DFT results

revPBE predicts that Ge4SnSiN8 in R3m has a cell volume per atom of 10.6 Å3/atom.
DFT (PBE) gives tetragonal BiF2I2Na in P4mm a cell volume per atom of 27.2 Å3/atom.